Relaxed structures from a DFT study of Cu on Zn's site next to Ga on Zn's site in ZnO (P63mc)

They can include metastable forms and reference structures, such as a clean host or a free molecule. Learned potentials proposed many of the starting structures, and made any amorphous part.

A periodic cell (CuGaO150Zn148, charge +1, net moment 1 μB), relaxed in HSEsol:
300
Lattice="16.0773 0 0 -8.0386 13.9233 0 0 0 15.5023" pbc="T T T"
Zn 3.216 1.854 0.003
Zn 6.429 1.867 0.009
Zn 9.647 1.861 0.003
Zn 12.863 1.855 0
Zn -1.61 4.631 0.003
Zn 1.61 4.632 -0.001
Zn -3.223 7.422 0.002
Zn 3.217 7.424 -0.001
Zn -4.818 10.202 0
Zn 4.833 10.213 0
Zn -6.428 12.991 -0.001
Zn -3.226 12.998 0.008
Zn 0.014 13.01 0.015
Zn 3.224 13 0.008
O -1.592 10.215 1.919
O 3.222 1.849 1.964
O 0.003 1.853 1.961
O 6.431 1.852 1.966
O 9.641 1.852 1.964
O 12.86 1.854 1.963
O -1.607 4.64 1.965
O 1.609 4.64 1.962
O 4.822 4.64 1.961
O 8.037 4.639 1.959
O 11.252 4.641 1.96
O -3.213 7.431 1.963
O 0 7.433 1.951
O 3.212 7.428 1.962
O 6.429 7.426 1.959
O 9.648 7.427 1.959
O -4.812 10.21 1.96
O 1.604 10.211 1.954
O 4.822 10.212 1.963
O 8.044 10.21 1.959
O -6.421 12.991 1.96
O -3.199 12.984 1.952
O -0.01 12.988 1.958
O 3.211 12.993 1.968
O 6.433 12.993 1.959
Zn 1.609 0.925 2.583
Zn 4.826 0.922 2.589
Zn 8.037 0.927 2.593
Zn 11.254 0.929 2.586
Zn 14.471 0.927 2.58
Zn 0.001 3.71 2.583
Zn 3.216 3.71 2.583
Zn 6.43 3.715 2.584
Zn 9.645 3.713 2.581
Zn 12.86 3.712 2.581
Zn -1.606 6.497 2.581
Zn 1.607 6.496 2.581
Zn 4.822 6.498 2.58
Zn 8.038 6.498 2.577
Zn 11.254 6.498 2.58
Zn -3.202 9.286 2.578
Zn 0.005 9.28 2.591
Zn 3.217 9.282 2.584
Zn 6.434 9.282 2.579
Zn 9.651 9.282 2.58
Zn -4.819 12.064 2.587
Zn -1.604 12.054 2.603
Zn 1.608 12.064 2.59
Zn 4.826 12.067 2.585
Zn 8.042 12.066 2.58
O 1.61 0.926 4.547
O 11.251 0.927 4.55
O 14.47 0.927 4.544
O 0.001 3.713 4.547
O 3.215 3.711 4.547
O 6.429 3.71 4.548
O 9.644 3.712 4.545
O 12.861 3.713 4.545
O -1.605 6.501 4.545
O 1.604 6.5 4.546
O 4.819 6.499 4.545
O 8.037 6.498 4.542
O 11.255 6.499 4.544
O -3.206 9.287 4.542
O -0.001 9.284 4.55
O 3.21 9.285 4.549
O 6.43 9.284 4.544
O 9.651 9.284 4.545
O -4.817 12.067 4.549
O 4.822 12.067 4.548
O 8.041 12.067 4.544
O 4.825 0.922 4.551
O 8.036 0.923 4.554
O -1.606 12.06 4.56
O 1.603 12.065 4.552
Zn 0 1.855 5.162
Zn 3.215 1.856 5.166
Zn 6.43 1.858 5.171
Zn 9.646 1.858 5.167
Zn 12.863 1.857 5.161
Zn -1.608 4.641 5.161
Zn 1.607 4.642 5.164
Zn 4.821 4.643 5.163
Zn 8.038 4.643 5.162
Zn 11.253 4.642 5.161
Zn -3.215 7.426 5.161
Zn 0 7.425 5.173
Zn 3.213 7.426 5.167
Zn 6.429 7.426 5.161
Zn 9.645 7.426 5.16
Zn -4.819 10.208 5.165
Zn -1.604 10.204 5.187
Zn 1.607 10.209 5.178
Zn 4.823 10.21 5.165
Zn 8.04 10.21 5.16
Zn -6.43 12.993 5.166
Zn -3.215 12.993 5.178
Zn 0.002 12.995 5.18
Zn 3.216 12.995 5.167
Zn 6.432 12.995 5.162
O 0 1.856 7.127
O 3.216 1.856 7.134
O 6.429 1.857 7.139
O 9.643 1.858 7.134
O 12.862 1.856 7.127
O -1.609 4.642 7.127
O 1.605 4.644 7.132
O 4.82 4.644 7.129
O 8.036 4.643 7.128
O 11.252 4.641 7.127
O -3.217 7.427 7.129
O -0.003 7.43 7.141
O 3.209 7.429 7.135
O 6.427 7.427 7.127
O 9.644 7.426 7.126
O -4.82 10.21 7.134
O 1.602 10.212 7.148
O 4.819 10.211 7.132
O 8.038 10.211 7.127
O -6.428 12.993 7.133
O -3.215 12.994 7.146
O 0 12.996 7.148
O 3.213 12.995 7.135
O 6.431 12.995 7.128
O -1.604 10.207 7.154
Zn 1.605 0.929 7.744
Zn 11.256 0.932 7.743
Zn 14.469 0.929 7.743
Zn -0.003 3.712 7.743
Zn 3.213 3.715 7.744
Zn 6.428 3.72 7.743
Zn 9.645 3.718 7.744
Zn 12.86 3.713 7.742
Zn -1.612 6.494 7.746
Zn 4.82 6.501 7.745
Zn 8.035 6.5 7.742
Zn 11.25 6.497 7.741
Zn 6.431 9.283 7.743
Zn 9.643 9.281 7.741
Zn 4.825 12.068 7.745
Zn 8.037 12.066 7.744
Zn 4.82 0.933 7.752
Zn 8.039 0.936 7.752
Zn 1.605 6.497 7.754
Zn -3.219 9.277 7.752
Zn 0.004 9.277 7.771
Zn 3.217 9.283 7.754
Zn -4.828 12.064 7.752
Zn -1.608 12.066 7.75
Zn 1.612 12.069 7.756
O 1.606 0.928 9.712
O 4.821 0.924 9.729
O 8.036 0.93 9.729
O 11.252 0.933 9.711
O 14.468 0.928 9.71
O -0.003 3.712 9.71
O 3.213 3.713 9.713
O 6.425 3.719 9.712
O 9.641 3.716 9.712
O 12.856 3.713 9.709
O -1.615 6.494 9.715
O 1.597 6.501 9.726
O 4.814 6.503 9.713
O 8.032 6.501 9.709
O 11.248 6.498 9.709
O -3.212 9.281 9.726
O 3.208 9.29 9.726
O 6.429 9.284 9.71
O 9.646 9.283 9.709
O -4.818 12.068 9.729
O -1.606 12.069 9.731
O 1.603 12.076 9.734
O 4.822 12.07 9.713
O 8.039 12.067 9.712
O 0.002 9.28 9.754
Zn -0.004 1.857 10.327
Zn 3.206 1.862 10.326
Zn 6.427 1.871 10.325
Zn 9.652 1.866 10.326
Zn 12.864 1.859 10.325
Zn -1.613 4.633 10.328
Zn 1.603 4.637 10.328
Zn 4.817 4.648 10.327
Zn 8.035 4.647 10.327
Zn 11.251 4.642 10.326
Zn -3.224 7.416 10.326
Zn -0.015 7.409 10.342
Zn 3.21 7.428 10.332
Zn 6.426 7.428 10.328
Zn 9.639 7.425 10.325
Zn -4.83 10.203 10.327
Zn -1.612 10.207 10.32
Zn 1.614 10.221 10.343
Zn 4.827 10.214 10.328
Zn 8.037 10.21 10.326
Zn -6.438 12.998 10.325
Zn -3.22 12.998 10.307
Zn 0.001 13.005 10.305
Zn 3.226 13.006 10.328
Zn 6.432 12.997 10.327
O 3.222 1.84 12.295
O 9.636 1.845 12.296
O 0.002 1.852 12.294
O 6.425 1.857 12.294
O 12.862 1.855 12.292
O -1.616 4.629 12.294
O 1.605 4.631 12.295
O 4.814 4.644 12.294
O 8.034 4.64 12.293
O 11.249 4.64 12.294
O -3.221 7.435 12.294
O -0.043 7.397 12.327
O 3.194 7.436 12.3
O 6.421 7.429 12.294
O 9.641 7.427 12.291
O -4.815 10.21 12.295
O 4.826 10.22 12.295
O 8.044 10.214 12.293
O -1.623 10.318 12.314
O 1.616 10.263 12.327
O -6.411 12.995 12.295
O -3.128 12.952 12.332
O -0.09 12.96 12.331
O 3.205 13.01 12.297
O 6.434 12.996 12.294
Zn 1.602 0.929 12.919
Zn 11.26 0.943 12.922
Zn 14.47 0.929 12.915
Zn 4.824 0.951 12.924
Zn 8.03 0.963 12.924
Zn -0.006 3.707 12.916
Zn 3.213 3.707 12.913
Zn 6.424 3.726 12.913
Zn 9.642 3.715 12.912
Zn 12.853 3.707 12.916
Zn -1.648 6.469 12.932
Zn 1.604 6.479 12.919
Zn 4.812 6.503 12.911
Zn 8.031 6.5 12.911
Zn 11.243 6.497 12.912
Cu 0.147 9.196 12.916
Zn -3.214 9.275 12.911
Zn 3.233 9.289 12.921
Zn 6.435 9.286 12.912
Zn 9.645 9.279 12.912
Zn -4.837 12.051 12.919
Ga -1.605 12.055 12.906
Zn 1.624 12.1 12.938
Zn 4.824 12.075 12.913
Zn 8.042 12.069 12.91
O 0.034 9.268 14.812
O -1.599 12.06 14.769
O 1.613 0.923 14.881
O 4.832 0.916 14.879
O 8.031 0.923 14.878
O 11.249 0.929 14.883
O 14.469 0.927 14.879
O 0 3.71 14.88
O 3.218 3.704 14.877
O 6.428 3.711 14.877
O 9.642 3.71 14.876
O 12.858 3.711 14.88
O -1.614 6.494 14.891
O 1.611 6.49 14.88
O 4.821 6.498 14.876
O 8.037 6.498 14.875
O 11.253 6.499 14.876
O -3.201 9.285 14.87
O 3.223 9.283 14.881
O 6.435 9.284 14.877
O 9.655 9.284 14.876
O -4.808 12.063 14.874
O 1.599 12.074 14.888
O 4.82 12.069 14.878
O 8.045 12.067 14.875
Zn 0.001 1.852 15.5
Zn 4.821 4.644 15.499
Zn 8.036 4.644 15.498
Zn 11.25 4.641 15.498
Zn 0.003 7.406 15.494
Zn 6.429 7.427 15.497
Zn 9.642 7.425 15.498
Zn -1.581 10.173 15.471
Zn 1.627 10.212 15.501
Zn 8.043 10.21 15.498
Zn 6.435 12.993 15.497

A periodic cell (CuGaO150Zn148), relaxed in HSEsol:
300
Lattice="16.0773 0 0 -8.0386 13.9233 0 0 0 15.5023" pbc="T T T"
Zn 3.167 1.83 0.002
Zn 6.444 1.862 0.007
Zn 4.818 4.639 0.002
Zn -4.84 10.221 0.001
Zn 1.613 10.206 0
Zn 0.022 13.01 0.009
Cu -6.761 12.913 0.221
O -3.189 12.999 1.857
O -0.005 1.872 1.967
O 3.236 1.87 1.963
O 6.433 1.851 1.964
O 9.644 1.858 1.963
O 12.858 1.859 1.96
O -1.613 4.647 1.96
O 1.611 4.645 1.958
O 4.831 4.646 1.966
O 8.037 4.639 1.961
O 11.251 4.642 1.962
O -3.214 7.423 1.962
O -0.001 7.431 1.96
O 3.215 7.427 1.961
O 6.432 7.425 1.963
O 9.647 7.428 1.959
O -4.809 10.206 1.966
O -1.608 10.218 1.958
O 1.605 10.213 1.964
O 4.82 10.21 1.956
O 8.039 10.211 1.959
O 0.001 13 1.965
O 3.209 12.997 1.961
O 6.424 12.996 1.958
O -6.381 13.028 2.125
Zn 4.822 0.946 2.588
Zn 8.046 0.934 2.594
Zn 11.256 0.93 2.58
Zn 14.473 0.928 2.571
Zn 1.609 0.967 2.589
Zn -0.003 3.723 2.575
Zn 3.218 3.726 2.581
Zn 6.432 3.716 2.587
Zn 9.647 3.716 2.583
Zn 12.862 3.714 2.578
Zn -1.607 6.498 2.581
Zn 1.607 6.499 2.578
Zn 4.824 6.503 2.582
Zn 8.04 6.499 2.578
Zn 11.253 6.499 2.58
Zn -3.211 9.271 2.585
Zn 0.002 9.28 2.584
Zn 3.217 9.283 2.578
Zn 6.432 9.287 2.573
Zn 9.644 9.287 2.575
Zn -4.813 12.05 2.585
Zn -1.582 12.057 2.591
Zn 1.614 12.065 2.588
Zn 4.824 12.067 2.573
Zn 8.052 12.08 2.561
O 4.83 0.919 4.538
O 11.25 0.929 4.545
O 14.467 0.932 4.54
O -0.001 3.723 4.543
O 3.221 3.718 4.546
O 6.431 3.709 4.55
O 9.644 3.713 4.548
O 12.86 3.716 4.544
O -1.607 6.502 4.547
O 1.607 6.501 4.544
O 4.823 6.499 4.547
O 8.039 6.496 4.543
O 11.255 6.499 4.545
O -3.208 9.281 4.547
O -0.002 9.287 4.547
O 3.212 9.283 4.544
O 6.43 9.281 4.54
O 9.651 9.283 4.541
O -4.79 12.064 4.549
O -1.609 12.072 4.539
O 4.818 12.068 4.54
O 8.036 12.065 4.543
O 8.038 0.928 4.554
O 1.614 0.953 4.565
O 1.603 12.067 4.55
Zn -6.423 13.001 5.121
Zn -0.005 1.865 5.158
Zn 3.224 1.864 5.17
Zn 6.432 1.857 5.175
Zn 9.648 1.859 5.171
Zn 12.861 1.858 5.158
Zn -1.609 4.644 5.163
Zn 1.609 4.643 5.163
Zn 4.825 4.645 5.17
Zn 8.038 4.643 5.168
Zn 11.254 4.643 5.164
Zn -3.215 7.425 5.168
Zn 0.001 7.427 5.167
Zn 3.215 7.427 5.164
Zn 6.432 7.427 5.16
Zn 9.646 7.427 5.16
Zn -4.819 10.207 5.163
Zn -1.608 10.212 5.173
Zn 1.609 10.21 5.169
Zn 4.823 10.211 5.155
Zn 8.039 10.213 5.153
Zn -3.207 12.998 5.192
Zn 0.002 12.996 5.177
Zn 3.216 12.996 5.163
Zn 6.432 12.996 5.15
O -0.002 1.862 7.124
O 3.226 1.859 7.132
O 6.431 1.855 7.138
O 9.642 1.856 7.136
O 12.857 1.859 7.123
O -1.609 4.644 7.129
O 1.609 4.642 7.129
O 4.824 4.641 7.134
O 8.037 4.64 7.133
O 11.252 4.642 7.129
O -3.215 7.428 7.133
O 0 7.428 7.133
O 3.214 7.426 7.13
O 6.43 7.423 7.125
O 9.646 7.423 7.125
O -4.819 10.208 7.127
O -1.607 10.214 7.136
O 1.605 10.211 7.134
O 4.819 10.209 7.12
O 8.039 10.207 7.12
O -6.425 12.995 7.101
O -3.207 12.999 7.147
O -0.003 12.995 7.139
O 3.21 12.996 7.128
O 6.427 12.997 7.118
Zn 1.607 0.927 7.725
Zn 11.255 0.929 7.748
Zn 14.468 0.931 7.734
Zn 0 3.714 7.747
Zn 12.862 3.713 7.746
Zn 4.823 6.499 7.749
Zn 8.038 6.499 7.747
Zn 11.253 6.498 7.748
Zn 3.216 9.282 7.748
Zn 6.429 9.282 7.736
Zn 9.647 9.281 7.739
Zn -4.828 12.067 7.737
Zn 4.823 12.066 7.736
Zn 8.043 12.071 7.719
Zn 4.823 0.932 7.767
Zn 8.038 0.928 7.76
Zn 3.214 3.714 7.753
Zn 6.43 3.714 7.755
Zn 9.646 3.715 7.75
Zn -1.608 6.497 7.751
Zn 1.607 6.497 7.75
Zn -3.216 9.283 7.756
Zn -0.001 9.282 7.756
Zn -1.605 12.065 7.769
Zn 1.609 12.067 7.754
O 1.608 0.93 9.69
O 4.822 0.928 9.731
O 8.035 0.927 9.727
O 11.253 0.928 9.713
O 14.467 0.933 9.696
O 0 3.713 9.711
O 3.213 3.71 9.718
O 6.429 3.71 9.722
O 9.645 3.713 9.716
O 12.861 3.714 9.711
O -1.609 6.497 9.717
O 1.606 6.495 9.716
O 4.821 6.495 9.714
O 8.037 6.498 9.712
O 11.253 6.498 9.713
O -3.216 9.284 9.722
O -0.004 9.282 9.722
O 3.213 9.28 9.713
O 6.424 9.278 9.699
O 9.651 9.279 9.702
O -4.821 12.064 9.701
O -1.608 12.065 9.734
O 1.604 12.067 9.721
O 4.816 12.062 9.699
O 8.037 12.066 9.686
Zn 0.001 1.851 10.324
Zn 3.202 1.853 10.339
Zn 6.428 1.858 10.344
Zn 9.65 1.858 10.332
Zn 12.864 1.856 10.328
Zn -1.607 4.637 10.334
Zn 1.604 4.638 10.337
Zn 4.818 4.64 10.335
Zn 8.038 4.644 10.333
Zn 11.255 4.641 10.331
Zn -3.217 7.424 10.334
Zn -0.001 7.422 10.335
Zn 3.214 7.424 10.333
Zn 6.429 7.428 10.33
Zn 9.645 7.427 10.33
Zn -4.829 10.214 10.335
Zn -1.61 10.205 10.346
Zn 1.609 10.208 10.333
Zn 4.824 10.211 10.329
Zn 8.036 10.208 10.302
Zn -6.433 12.997 10.306
Zn -3.226 12.991 10.335
Zn 0.001 12.995 10.343
Zn 3.219 12.994 10.331
Zn 6.427 12.997 10.301
O 0 1.847 12.282
O 3.212 1.845 12.305
O 6.423 1.852 12.318
O 9.644 1.856 12.299
O 12.858 1.858 12.292
O -1.606 4.638 12.298
O 1.605 4.635 12.302
O 4.816 4.637 12.301
O 8.035 4.64 12.3
O 11.253 4.641 12.296
O -3.216 7.428 12.3
O -0.001 7.424 12.301
O 3.212 7.423 12.298
O 6.427 7.423 12.295
O 9.645 7.424 12.295
O -4.83 10.219 12.3
O -1.611 10.214 12.32
O 1.607 10.207 12.3
O 4.823 10.21 12.293
O 8.036 10.193 12.259
O -6.426 12.99 12.261
O -3.22 12.994 12.306
O -0.007 12.991 12.317
O 3.212 12.994 12.296
O 6.415 13.003 12.257
Zn 4.811 0.926 12.895
Zn 8.043 0.931 12.915
Zn 11.258 0.928 12.913
Zn 14.471 0.924 12.907
Zn -0.001 3.693 12.921
Zn 3.208 3.702 12.921
Zn 6.426 3.719 12.915
Zn 9.647 3.715 12.914
Zn 12.863 3.711 12.915
Zn -1.61 6.492 12.916
Zn 1.607 6.49 12.918
Zn 4.821 6.496 12.915
Zn 8.036 6.501 12.913
Zn 11.252 6.498 12.914
Zn -3.232 9.283 12.922
Zn 0.003 9.276 12.916
Zn 3.22 9.28 12.915
Zn 6.435 9.286 12.914
Zn 9.636 9.286 12.906
Zn -4.853 12.077 12.935
Zn -1.617 12.068 12.9
Zn 1.614 12.062 12.914
Zn 4.832 12.07 12.914
Zn 8.034 12.067 12.856
Zn 1.594 0.898 12.953
O 7.921 11.996 14.768
O 4.835 0.828 14.917
O 1.605 0.949 14.873
O 8.034 0.929 14.883
O 11.244 0.929 14.879
O 14.453 0.934 14.87
O -0.006 3.708 14.884
O 3.23 3.693 14.887
O 6.423 3.697 14.883
O 9.64 3.714 14.88
O 12.855 3.717 14.88
O -1.608 6.498 14.881
O 1.607 6.491 14.884
O 4.82 6.489 14.88
O 8.037 6.492 14.88
O 11.25 6.497 14.88
O -3.219 9.277 14.887
O -0.009 9.295 14.885
O 3.213 9.279 14.881
O 6.425 9.264 14.877
O 9.653 9.283 14.873
O -4.655 12.058 14.881
O -1.666 12.122 14.921
O 1.59 12.064 14.882
O 4.801 12.068 14.877
Zn 0.011 1.824 15.495
Zn 9.649 1.863 15.501
Zn 12.859 1.858 15.496
Zn -1.607 4.636 15.496
Zn 1.608 4.623 15.491
Zn 8.034 4.64 15.499
Zn 11.25 4.642 15.499
Zn -3.219 7.419 15.498
Zn 0 7.423 15.496
Zn 3.215 7.422 15.498
Zn 6.427 7.42 15.499
Zn 9.643 7.429 15.495
Zn -1.621 10.193 15.5
Zn 4.831 10.213 15.49
Zn 8.039 10.217 15.491
Ga -3.226 12.984 15.492
Zn 3.21 12.996 15.498
Zn 6.433 12.998 15.487
